zinc-blende ZnS, complex formed by a sodium atom occupying a zinc lattice site and hydrogen in an interstitial position, ground-state configuration in each charge state; DD-r2SCAN (remark: not checked against measurements); lowest eigenvalue of the elastic dipole tensor in charge state 0 (positive for lattice expansion): 3.7 eV; median of the three elastic dipole tensor eigenvalues for the defect with charge 0 (positive when the crystal tends to expand): 9.7 eV; highest principal component of the elastic dipole tensor, P_max (charge state 0, positive for expansion of the host): 9.7 eV
HfO2 (Pca2_1, no. 29), complex formed by an yttrium atom occupying a hafnium lattice site and hydrogen in an interstitial position, ground-state configuration in each charge state; DFT (r2SCAN) (remark: not checked against measurements); lowest eigenvalue of the elastic dipole tensor in charge state 0 (positive for lattice expansion): 8.4 eV; median of the three elastic dipole tensor eigenvalues for the defect with charge 0 (positive when the crystal tends to expand): 11.8 eV; highest principal component of the elastic dipole tensor, P_max (charge state 0, positive for expansion of the host): 13.4 eV
α-quartz SiO2 (P3_221, no. 154), complex formed by an arsenic atom occupying a silicon lattice site and a carbon atom occupying a silicon lattice site, ground-state configuration in each charge state; DFT (r2SCAN) (remark: not checked against measurements); min eig(P_ij), elastic dipole tensor, q = +1, E_F − E_VBM = 0 (positive for expansion): -7.8 eV; intermediate principal component of the defect elastic dipole in charge state +1, Fermi energy at the valence-band maximum, positive for a defect that expands the host: -6.0 eV; P_max(q = +1, E_F = E_VBM), largest eigenvalue of the elastic dipole tensor (positive = expansion): 0.9 eV
diamond-cubic Ge (Fd-3m), In on Ge's site next to interstitial F, in its lowest form at each charge; DD-r2SCAN (remark: the pair may not be bound); min eig(P_ij), elastic dipole tensor, q = -2, E_F − E_VBM = 0 (positive for expansion): 7.7 eV; intermediate principal component of the defect elastic dipole in charge state -2, Fermi energy at the valence-band maximum, positive for a defect that expands the host: 9.5 eV; P_max(q = -2, E_F = E_VBM), largest eigenvalue of the elastic dipole tensor (positive = expansion): 9.5 eV
HfZrO4 (Pc, no. 7), complex formed by a gallium atom occupying a hafnium lattice site and a titanium atom occupying a hafnium lattice site, atomically ordered alloy, global-minimum geometry for each charge state q; hybrid DFT (HSE06) (remark: not checked against measurements); min eig(P_ij), elastic dipole tensor, q = -1, E_F − E_VBM = 0 (positive for expansion): -8.3 eV; intermediate principal component of the defect elastic dipole in charge state -1, Fermi energy at the valence-band maximum, positive for a defect that expands the host: -3.2 eV; P_max(q = -1, E_F = E_VBM), largest eigenvalue of the elastic dipole tensor (positive = expansion): 3.6 eV
4H-SiC, complex formed by an aluminum atom occupying a silicon lattice site and a beryllium atom occupying a silicon lattice site, ground-state configuration in each charge state; hybrid DFT (HSE06) (remark: the spin is unsure; not checked against measurements); min eig(P_ij), elastic dipole tensor, q = -1, E_F − E_VBM = 0 (positive for expansion): -2.0 eV; intermediate principal component of the defect elastic dipole in charge state -1, Fermi energy at the valence-band maximum, positive for a defect that expands the host: 4.0 eV; P_max(q = -1, E_F = E_VBM), largest eigenvalue of the elastic dipole tensor (positive = expansion): 12.0 eV
zinc-blende GaAs (F-43m, no. 216), chromium atom occupying a gallium lattice site, ground-state configuration in each charge state; DFT (r2SCAN); min eig(P_ij), elastic dipole tensor, q = -1, E_F − E_VBM = 0 (positive for expansion): -2.1 eV; intermediate principal component of the defect elastic dipole in charge state -1, Fermi energy at the valence-band maximum, positive for a defect that expands the host: 2.9 eV; P_max(q = -1, E_F = E_VBM), largest eigenvalue of the elastic dipole tensor (positive = expansion): 2.9 eV
baddeleyite (ZrO2), complex formed by a carbon atom occupying an oxygen lattice site and an yttrium atom occupying a zirconium lattice site, ground-state configuration in each charge state; DFT (r2SCAN) (remark: the supercell may bias an open shell's anisotropy; not checked against measurements); min eig(P_ij), elastic dipole tensor, q = +2, E_F − E_VBM = 0 (positive for expansion): -1.9 eV; intermediate principal component of the defect elastic dipole in charge state +2, Fermi energy at the valence-band maximum, positive for a defect that expands the host: 9.4 eV; P_max(q = +2, E_F = E_VBM), largest eigenvalue of the elastic dipole tensor (positive = expansion): 11.0 eV
rutile SnO2 (P42/mnm), Hg on Sn's site, in its lowest form at each charge; DD-r2SCAN (remark: the supercell may bias an open shell's anisotropy; not checked against measurements); min eig(P_ij), elastic dipole tensor, q = -1, E_F − E_VBM = 0 (positive for expansion): 8.1 eV; intermediate principal component of the defect elastic dipole in charge state -1, Fermi energy at the valence-band maximum, positive for a defect that expands the host: 8.6 eV; P_max(q = -1, E_F = E_VBM), largest eigenvalue of the elastic dipole tensor (positive = expansion): 17.4 eV
zircon-type HfSiO4, bromine in an interstitial position, most stable configuration on the diffusion path; hybrid DFT (HSE06) (remark: a rival form or path lies close; not checked against measurements); min eig(P_ij), elastic dipole tensor, q = +1, E_F − E_VBM = 0 (positive for expansion): 9.8 eV; intermediate principal component of the defect elastic dipole in charge state +1, Fermi energy at the valence-band maximum, positive for a defect that expands the host: 25.6 eV; P_max(q = +1, E_F = E_VBM), largest eigenvalue of the elastic dipole tensor (positive = expansion): 27.9 eV
C-type Sc2O3, complex formed by an aluminum atom occupying a scandium lattice site and an oxygen vacancy, ground-state configuration in each charge state; hybrid DFT (HSE06) (remark: the supercell may bias an open shell's anisotropy; not checked against measurements); min eig(P_ij), elastic dipole tensor, q = +1, E_F − E_VBM = 0 (positive for expansion): -11.0 eV; intermediate principal component of the defect elastic dipole in charge state +1, Fermi energy at the valence-band maximum, positive for a defect that expands the host: -7.7 eV; P_max(q = +1, E_F = E_VBM), largest eigenvalue of the elastic dipole tensor (positive = expansion): -5.5 eV
beta-Ga2O3 (C2/m), Ca on Ga's site next to Fe on Ga's site, in its lowest form at each charge; DFT (r2SCAN) (remark: the supercell may bias an open shell's anisotropy; not checked against measurements); lowest eigenvalue of the elastic dipole tensor in charge state 0 (positive for lattice expansion): 9.0 eV; median of the three elastic dipole tensor eigenvalues for the defect with charge 0 (positive when the crystal tends to expand): 13.3 eV; highest principal component of the elastic dipole tensor, P_max (charge state 0, positive for expansion of the host): 14.4 eV
fcc Ni, sulfur at a substitutional site; DFT (PBEsol) (remark: the same calculation in RPBE missed its lab check); lowest eigenvalue of the elastic dipole tensor (positive for lattice expansion): 1.3 eV; median of the three elastic dipole tensor eigenvalues (positive when the crystal tends to expand): 1.3 eV; maximum eigenvalue of the elastic dipole tensor P_ij (positive = expansive): 1.8 eV
BN (F-43m, no. 216), complex formed by a titanium atom occupying a boron lattice site and a boron vacancy, most stable configuration on the diffusion path; DFT (PBEsol) (remark: not checked against measurements); min eig(P_ij), elastic dipole tensor, q = -2, E_F − E_VBM = 0 (positive for expansion): 6.3 eV; intermediate principal component of the defect elastic dipole in charge state -2, Fermi energy at the valence-band maximum, positive for a defect that expands the host: 32.7 eV; P_max(q = -2, E_F = E_VBM), largest eigenvalue of the elastic dipole tensor (positive = expansion): 41.1 eV
diamond (C), zirconium at a substitutional site, ground-state configuration in each charge state; DFT (r2SCAN); lowest eigenvalue of the elastic dipole tensor in charge state 0 (positive for lattice expansion): 22.7 eV; median of the three elastic dipole tensor eigenvalues for the defect with charge 0 (positive when the crystal tends to expand): 57.5 eV; highest principal component of the elastic dipole tensor, P_max (charge state 0, positive for expansion of the host): 57.5 eV
hexagonal La2O3 (P-3m1, no. 164), complex formed by a silicon atom occupying a lanthanum lattice site and an yttrium atom occupying a lanthanum lattice site, ground-state configuration in each charge state; DFT (r2SCAN) (remark: not checked against measurements); min eig(P_ij), elastic dipole tensor, q = +1, E_F − E_VBM = 0 (positive for expansion): -19.7 eV; intermediate principal component of the defect elastic dipole in charge state +1, Fermi energy at the valence-band maximum, positive for a defect that expands the host: -17.7 eV; P_max(q = +1, E_F = E_VBM), largest eigenvalue of the elastic dipole tensor (positive = expansion): 2.1 eV
rock-salt ZrN, complex formed by a niobium atom occupying a zirconium lattice site and a zirconium vacancy, most stable configuration on the diffusion path; DFT (r2SCAN) (remark: a rival form or path lies close; not checked against measurements); lowest eigenvalue of the elastic dipole tensor (positive for lattice expansion): -9.8 eV; median of the three elastic dipole tensor eigenvalues (positive when the crystal tends to expand): -9.2 eV; maximum eigenvalue of the elastic dipole tensor P_ij (positive = expansive): -9.2 eV
Si-I, complex formed by silver at a substitutional site and hydrogen in an interstitial position, ground-state configuration in each charge state; DD-r2SCAN (remark: the spin is unsure); lowest eigenvalue of the elastic dipole tensor in charge state 0 (positive for lattice expansion): 6.5 eV; median of the three elastic dipole tensor eigenvalues for the defect with charge 0 (positive when the crystal tends to expand): 6.5 eV; highest principal component of the elastic dipole tensor, P_max (charge state 0, positive for expansion of the host): 12.5 eV
theta-Al2O3, complex formed by a hafnium atom occupying an aluminum lattice site and a nitrogen atom occupying an oxygen lattice site, ground-state configuration in each charge state; DFT (r2SCAN) (remark: not checked against measurements); min eig(P_ij), elastic dipole tensor, q = -2, E_F − E_VBM = 0 (positive for expansion): 16.6 eV; intermediate principal component of the defect elastic dipole in charge state -2, Fermi energy at the valence-band maximum, positive for a defect that expands the host: 21.1 eV; P_max(q = -2, E_F = E_VBM), largest eigenvalue of the elastic dipole tensor (positive = expansion): 23.7 eV
CuAu-I ordered InGaAs2 (P-4m2, no. 115), complex formed by a beryllium atom occupying a gallium lattice site and hydrogen in an interstitial position, atomically ordered alloy, global-minimum geometry for each charge state q; DD-r2SCAN (remark: not checked against measurements); lowest eigenvalue of the elastic dipole tensor in charge state 0 (positive for lattice expansion): -1.9 eV; median of the three elastic dipole tensor eigenvalues for the defect with charge 0 (positive when the crystal tends to expand): -1.2 eV; highest principal component of the elastic dipole tensor, P_max (charge state 0, positive for expansion of the host): 3.1 eV
rhombohedral perovskite LaAlO3, complex formed by a nitrogen atom occupying an oxygen lattice site and hydrogen in an interstitial position, ground-state configuration in each charge state; DD-r2SCAN (remark: rough, as the host's stress is far from linear; not checked against measurements); lowest eigenvalue of the elastic dipole tensor in charge state 0 (positive for lattice expansion): 2.9 eV; median of the three elastic dipole tensor eigenvalues for the defect with charge 0 (positive when the crystal tends to expand): 6.0 eV; highest principal component of the elastic dipole tensor, P_max (charge state 0, positive for expansion of the host): 11.5 eV
cuprite (Cu2O), complex formed by a nitrogen atom occupying an oxygen lattice site and a nitrogen atom occupying an oxygen lattice site, ground-state configuration in each charge state; DFT (r2SCAN) (remark: the spin is unsure; the supercell may bias an open shell's anisotropy; not checked against measurements); min eig(P_ij), elastic dipole tensor, q = +1, E_F − E_VBM = 0 (positive for expansion): -3.7 eV; intermediate principal component of the defect elastic dipole in charge state +1, Fermi energy at the valence-band maximum, positive for a defect that expands the host: -2.4 eV; P_max(q = +1, E_F = E_VBM), largest eigenvalue of the elastic dipole tensor (positive = expansion): -0.1 eV
wurtzite GaN (P6_3mc, no. 186), complex formed by a scandium atom occupying a gallium lattice site and a nitrogen vacancy, ground-state configuration in each charge state; hybrid DFT (HSE06) (remark: not checked against measurements); lowest eigenvalue of the elastic dipole tensor in charge state 0 (positive for lattice expansion): -1.5 eV; median of the three elastic dipole tensor eigenvalues for the defect with charge 0 (positive when the crystal tends to expand): 2.4 eV; highest principal component of the elastic dipole tensor, P_max (charge state 0, positive for expansion of the host): 8.1 eV
argutite (GeO2), osmium atom occupying a germanium lattice site, ground-state configuration in each charge state; DFT (r2SCAN) (remark: the spin is unsure; the supercell may bias an open shell's anisotropy; not checked against measurements); min eig(P_ij), elastic dipole tensor, q = +1, E_F − E_VBM = 0 (positive for expansion): 6.0 eV; intermediate principal component of the defect elastic dipole in charge state +1, Fermi energy at the valence-band maximum, positive for a defect that expands the host: 9.0 eV; P_max(q = +1, E_F = E_VBM), largest eigenvalue of the elastic dipole tensor (positive = expansion): 12.3 eV